compound, symmetry, case, theory, magnetic moment [μB per atom]
Fe2CoNi, P4/mmm, (110) in-plane biaxial strain of -1.5%, DFT-PBEsol, 1.91